Computed values

Compound	Space group	Method	Calculated smallest valence-to-conduction band separation at the same k-point [eV]
Mn1 O4 Y1	I41/amd	HSE	3.25